Computed values

| Formula | Space group | Case | Theory | Remark | Energy relative to the Cm order [meV/atom] |
|---|---|---|---|---|---|
| triclinic ordered Na0.25Li0.75O | P-1 | P-1 order with 56% unlike pairs | RPA@r2SCAN | doubtful: it includes the strain energy of another functional's geometry | -31.60 |
| orthorhombic CdAg2GeSSe3 | Amm2 | - | HSE06 | - | 2.376 |
| triclinic Al3Sc2SiGe | P-1 | P-1 order with 0% unlike pairs | HSE06 | doubtful: it includes the strain energy of another functional's geometry | -1.075 |
| orthorhombic Ga2Al2N2PAs | Amm2 | Amm2 order with 67% unlike pairs | LDA | doubtful: it includes the strain energy of another functional's geometry | -3.034 |
| monoclinic Ag2BaSiS3Se | P2_1 | - | HSE06 | - | -0.054 |
| triclinic HgLi2GeS3Se | P1 | P1 order with 50% unlike pairs | r2SCAN-L | doubtful: it includes the strain energy of another functional's geometry | 9.375 |
| orthorhombic SnCdCs2TeSe3 | Cmm2 | - | HSE06 | - | -0.490 |
| triclinic Zn2SrK2Se3S | P-1 | - | HSE06 | - | -10.04 |
| monoclinic NbAlSc2O7 | C2/m | C2/m order with 0% unlike pairs | HSE06 | doubtful: it includes the strain energy of another functional's geometry | 88.74 |
| Ba2Sr2SnS5 | P1 | P1 order with 56% unlike pairs | ωB97X | doubtful: it includes the strain energy of another functional's geometry | -17.48 |
| triclinic Sn2GeTeSe3 | P1 | P1 order with 46% unlike pairs | r2SCAN+SOC | doubtful: it includes the strain energy of another functional's geometry | -10.17 |
| Y4N2STeSe | P-1 | P-1 order with 60% unlike pairs | HSE06 | - | 5.313 |